Computed values

| crystal | space group | system | functional | Te p contribution to the monolayer valence band maximum [%] | proportion of iodine s states at the bottom of the conduction band of a free-standing single layer [%] | proportion of iodine p states at the bottom of the conduction band of a free-standing single layer [%] | proportion of antimony s states at the bottom of the conduction band of a free-standing single layer [%] | proportion of antimony p states at the bottom of the conduction band of a free-standing single layer [%] | proportion of tellurium s states at the bottom of the conduction band of a free-standing single layer [%] |
|---|---|---|---|---|---|---|---|---|---|
| SbTeI | P3m1 | orbitals: I Sb Te | r²SCAN+rVV10 | 47 | 5 | 11 | 0.00 | 66 | 8 |